lone Ga adatom on a suspended 1H-MoS$_2$ sheet, one layer thick, with a 21.8° tilt boundary of pentagons and heptagons with S-S bonds, where the adatom comes to rest
functional: r2SCAN+rVV10
remark: the spin state depends on the k-mesh
Hirshfeld moment of Ga: 0.00 μB
net spin moment: 3 μB